First-principles data

PBEsol run on CMn₆ (space group P3̄1m, trigonal) finished: calculated density = 8.305 g/cc, mean nearest-neighbour distance = 1.863 Å, a-axis length = 4.413 Å, cell parameter along the c axis = 4.050 Å, avg. 1NN shell distance (Mn site) = 1.863 Å